First-principles data

Calculations on the band of the O-C stretch of CH bonded to two C and O (mixed with the C-C stretch of CH3 bonded to C; one mode per cell) at the reacting site before the step O-AlMe(OiPr)* + H2O → O-Al(OH)(OiPr)* + CH4 (earlier: AlMe2(OiPr) monomer binds at O-H and loses Me as CH4) on a-InGaZnO₄ with 6.9 surface OH sites per nm² (cell area 1.2 nm²) with r2SCAN+rVV10 (remark: one small patch, and a learned potential made the glass) yield a mean length of the stretching bonds of 1.456 Å, a Cartesian force constant between the bond's two atoms (along the bond) of 14.2 eV/Å² and a share of the named motion in the band of 50 %.